Calculated properties

amorphous ZrSiO4, one H2 molecule, at one cell's lowest site, centred 2.52 Å from the nearest atom of the undisturbed glass, closest contact H to O 2.34 Å by r²SCAN on r²SCAN+rVV10 geometries (remark: not checked against measurements; a learned potential made the glass) -> insertion energy (from the gas phase, negative when bound) 0.02 eV
TiAlN2 (I41/amd), Re(i) center, ordered phase of the alloy by RPBE on r²SCAN geometries (remark: not checked against measurements) -> solution energy of Re relative to bulk Re 10.32 eV
Ta2AlC (P63/mmc), Pt on Ta's site by optB86b-vdW on r²SCAN geometries (remark: not checked against measurements) -> heat of solution of platinum (references: bulk Pt and bulk Ta) 1.81 eV
tantalum hemicarbide (Ta2C) (P-3m1), bound B–vacancy pair, with the vacancy on the Ta site,, B coordinated by 1 C and 4 Ta, vacancy formation energy included, B referenced to α-rhombohedral boron and removed Ta to elemental Ta by r²SCAN+rVV10 on rescaled r²SCAN geometries (remark: not checked against measurements) -> solution energy E_sol excluding zero-point energy 4.40 eV
Mo3Al (Pm-3n), W(Al) center, element-rich limits at μi = μi(pure element) or where a vacancy formation energy reaches zero, other compounds neglected by PBEsol on r²SCAN geometries (remark: not checked against measurements) -> dissolution energy of W from bulk W (Mo-rich) 0.79 eV, dissolution energy of W from bulk W (Al-rich) 1.74 eV
zirconium disilicide (ZrSi2) (Cmcm), K(Zr) center, element-rich limits at μi = μi(pure element) or where a vacancy formation energy reaches zero, other compounds neglected by DFT-r2SCAN (remark: not checked against measurements) -> dissolution energy of K from bulk K (Zr-rich) 4.66 eV, dissolution energy of K from bulk K (Si-rich) 3.08 eV
ScAl (Pm-3m), Hf on Al's site, rich limits set by the pure elements or spontaneous vacancies, ignoring other compounds by RPBE on r²SCAN geometries (remark: not checked against measurements) -> dissolution energy of Hf from bulk Hf (Sc-rich) -0.11 eV, dissolution energy of Hf from bulk Hf (Al-rich) 0.76 eV
zirconium (Zr) (P63/mmc), Y(Zr) center by optB86b-vdW on r²SCAN geometries (remark: not checked against measurements) -> solution energy of Y relative to bulk Y 0.24 eV
AuAl2 (Fm-3m), Co on Al's site, rich limits set by the pure elements or spontaneous vacancies, ignoring other compounds by PBEsol on r²SCAN geometries (remark: not checked against measurements) -> dissolution energy of Co from bulk Co (Au-rich) 1.15 eV, dissolution energy of Co from bulk Co (Al-rich) 1.82 eV
single Mo interstitial in bond-switching amorphous SiO2 of ordinary density, q = +3, midgap Fermi level, mean over the most stable site in each supercell by DD-PBE0 on r²SCAN geometries (remark: not checked against measurements; the glass is a bond-switching model) -> solution energy relative to a free Mo atom 1.27 eV
Fe_i in a-SiN:H ([H] = 20 at.%), q = +1, midgap Fermi level, mean over the most stable site in each supercell by r²SCAN+rVV10 on r²SCAN geometries (remark: not checked against measurements; the glass is a bond-switching model; the glass settled further in some cells) -> solution energy relative to bulk Fe 2.19 eV, solution energy relative to a free Fe atom -2.69 eV
Ni interstitial in a-WO3, q = +2, midgap Fermi level, mean over the most stable site in each supercell by HSE06 on r²SCAN geometries (remark: not checked against measurements; a learned potential made the glass; the glass settled further in some cells) -> solution energy relative to a free Ni atom -7.26 eV
Rh interstitial in a-Si4O5N2, charge state q = 0, lowest-energy site per supercell, averaged over supercells by DD-PBE0 on r²SCAN geometries (remark: not checked against measurements; a learned potential made the glass) -> solution energy relative to a free Rh atom -2.72 eV
dimolybdenum carbide (Mo2C) (Pbcn), Ir(Mo) center by DFT-r2SCAN (remark: not checked against measurements) -> heat of solution of iridium (references: bulk Ir and bulk Mo) 1.19 eV
GeSe2 with an amorphous structure, one HF molecule, lowest-energy site in one cell, centered 3.08 Å from the nearest atom of the pristine glass, shortest contact H–Se 2.29 Å by rev-vdW-DF2 on r²SCAN+rVV10 geometries (remark: not checked against measurements; a learned potential made the glass) -> insertion energy (from the gas phase, negative when bound) -0.42 eV
Li interstitial in a-HfSiO4, q = +1, midgap Fermi level, mean over the most stable site in each supercell by HSE06 on r²SCAN geometries (remark: not checked against measurements; a learned potential made the glass; the glass settled further in some cells) -> solution energy relative to a free Li atom -4.46 eV